Simulation summary

formula; theory; energy from the start [eV]
Si: the Si(001) surface with 4 N and 2 H added, structure 15138b; PBEsol; -3.07